clean GaP(110) surface, reaction GeH4(g) → GeH3* + H* (dissociative adsorption; GeH3 goes to the Ga atom and H to the P atom) at two bonded surface atoms (bare Ga and bare P), 1.25 nm² surface cell by r2SCAN+rVV10 (remark: charges from the smooth valence density) -> total Bader charge of the atoms that came from the gas, at the transition state -0.13 e, net Bader charge on the gas-derived atoms with the products adsorbed -0.51 e
HCHO* → HCO* + H* on Ru(0001) precovered with 2.0 CH₂CHCHCH₂/nm², 1.02 nm² surface supercell by harmonic transition-state theory on rev-vdW-DF2 (remark: this method missed its lab check on clean surfaces' barriers) -> log10 of the forward rate constant in s⁻¹ at 200 °C 12.0, log10 of the forward rate constant in s⁻¹ at 300 °C 12.2, log10 of the forward rate constant in s⁻¹ at 400 °C 12.4
hydroxylated α-Al2O3(0001), with 15.3 bridging OH per nm², band of the rock of CH3 bonded to Si (the 2nd highest in wavenumber of 3 such; 2 modes per cell) at the reacting site before the step O-SiMe3* + ZnEt2 → O-ZnEt* + SiMe3Et (earlier: SiMe3(NMe2) binds at O-H and loses NMe2 as HNMe2), 1.4 nm² cell by r2SCAN+rVV10 (remark: such values missed their lab check in r2SCAN+rVV10) -> ν̃_harm of the band's lowest-wavenumber component 755 cm⁻¹, ω_harm (highest mode of the band) 761 cm⁻¹
BPSG oxide with atomic ratios B/Si = 3/14 and P/Si = 2/14 (simulation cell Si₂₈B₆P₄O₇₅), reaction P-O + HCl → P-Cl + H-O of one molecule with one P-O bond, single bond site chosen for a low-lying transition state (P–O, 1.57 Å), P attacked with 4 O bonded, O leaving with 1 P and 1 Si bonded at 151° to the bond, in the final (product) state by r2SCAN+rVV10 (remark: the glass is a bond-switching model) -> net Bader charge of the phosphorus atom under attack 3.58 e, partial charge (Bader) on the leaving O -1.51 e, QTAIM charge of the molecule's Cl atom -0.61 e, Bader charge on the transferred H atom 0.70 e
t-HfO₂ (001) slab in vacuum (P42/nmc, 2 cation layers), Miller indices referred to a 3.6 × 3.6 × 5.2 Å cell, 2 H₂O adsorbed per 25 Å² surface cell on each side by r2SCAN+rVV10 (remark: not checked against measurements; it may have no barrier to the lower form; sensitive to the arrangement of H; only metastable) -> cation Bader charge averaged over cation layer 1 (layer 1 at the face with the higher vacuum level) 2.69 e, cation Bader charge averaged over cation layer 2 (layer 1 at the face with the higher vacuum level) 2.66 e
layered hexagonal (held flat) AlN with C on 4.17% of the anion sites and O on 4.17% of the anion sites, Al₄₈C₂N₄₄O₂ periodic cell, no epitaxial constraint, relaxed lattice by r²SCAN (remark: not checked against measurements) -> ΔE relative to wurtzite 212.8 meV per formula unit
SiO2 on Si0.5Ge0.5(001) strained to Si, Si dangling bond (backed by two Si and one Ge, a centre of the Pb family) near the interface, 0.9 Å into the Si0.5Ge0.5 from interface 1, total charge 0, reaction: Si• + H2 → Si-H + H by HSE06 (remark: one path at one site in one model; this method missed its lab check) -> reaction energy from isolated reactants to isolated products 1.11 eV
AlCl3 adsorbed on Al-terminated θ-CuAl2(001) precovered with 6.8 I per nm², 1.46 nm² cell by RPBE//rev-vdW-DF2 (remark: the same calculation in rev-vdW-DF2 missed its lab check on clean surfaces; the surface itself rearranges) -> energy of adsorption (negative = exothermic) -0.05 eV